Simulation summary

formula, system, functional, remark, thermochemical threshold energy at 0 K [eV]
gas-phase dissociative ionization e⁻ + TeH(NHtBu) → Te(NHtBu) + H⁺ + 2 e⁻, -, CCSD(T)//ωB97X-D3(BJ), not checked against measurements, 16.16
gas-phase dissociative electron attachment e⁻ + Cu(thd)2 → Cu(thd)⁻ + thd, "thd: 2,2,6,6-tetramethyl-3,5-heptanedionato", r2SCAN-D4//ωB97X-D3(BJ), not checked against measurements, 3.01
the gas-phase ion-pair formation e⁻ + CoF(iPr-amd) → CoF⁻ + iPr-amd⁺ (rearranged) + e⁻, "iPr-amd: N,N'-diisopropylacetamidinato", PBE0-D3(BJ)//ωB97X-D3(BJ), not checked against measurements, 8.14
gas-phase dissociative electron attachment e⁻ + AlCl2(iPr-amd) → AlCl2 + iPr-amd⁻, "iPr-amd: N,N'-diisopropylacetamidinato", B2GP-PLYP-D3(BJ)//ωB97X-D3(BJ), not checked against measurements, 3.60
the gas-phase dissociative ionization e⁻ + SiMe3(hfac) → SiMe3⁺ + hfac + 2 e⁻, hfac: hexafluoroacetylacetonato, PBE0-D3(BJ)//ωB97X-D3(BJ), not checked against measurements, 10.65
gas-phase dissociative ionization e⁻ + TeH(NHtBu) → TeH + NHtBu⁺ (rearranged) + 2 e⁻, -, ωB97M-V//ωB97X-D3(BJ), not checked against measurements, 6.82
the gas-phase dissociative ionization e⁻ + Ti(NCO)(NMe2)3 → Ti(NCO)(NMe2)2 + NMe2⁺ (rearranged) + 2 e⁻, -, r2SCAN-D4//ωB97X-D3(BJ), not checked against measurements, 9.37
the gas-phase dissociative electron attachment e⁻ + CrCp(NH2) → Cr(NH2)⁻ + Cp, -, r2SCAN-D4//ωB97X-D3(BJ), not checked against measurements, 2.95
gas-phase dissociative ionization e⁻ + TePhCl → TeCl⁺ + Ph + 2 e⁻, -, r2SCAN-D4//ωB97X-D3(BJ), not checked against measurements, 11.27
gas-phase dissociative electron attachment e⁻ + TiH(vinyl)3 → TiH(vinyl)2⁻ (rearranged) + C2H3, -, r2SCAN-D4//ωB97X-D3(BJ), not checked against measurements, 2.24
gas-phase dissociative electron attachment e⁻ + SeH(hmds) → Se(hmds) + H⁻, hmds: bis(trimethylsilyl)amido, ωB97M-V//ωB97X-D3(BJ), not checked against measurements, 2.04
gas-phase dissociative electron attachment e⁻ + YCp2Br → YCp2 + Br⁻, -, r2SCAN-D4//ωB97X-D3(BJ), not checked against measurements, 1.59
the gas-phase dissociative ionization e⁻ + AuMe(PMe3) → AuMe⁺ + PMe3 + 2 e⁻, -, CCSD(T)//ωB97X-D3(BJ), not checked against measurements, 11.46
gas-phase dissociative electron attachment e⁻ + TiCl3(dmae) → TiCl3⁻ + dmae, dmae: 2-dimethylaminoethoxo, ωB97M-V//ωB97X-D3(BJ), not checked against measurements, 2.06
gas-phase dissociative electron attachment e⁻ + Ti(MeCp)H3 → Ti(MeCp)H2 + H⁻, -, PBE0-D3(BJ)//ωB97X-D3(BJ), not checked against measurements, 1.70
gas-phase dissociative ionization e⁻ + Zr(vinyl)(NMe2)3 → Zr(NMe2)3⁺ + C2H3 + 2 e⁻, -, r2SCAN-D4//ωB97X-D3(BJ), not checked against measurements, 8.45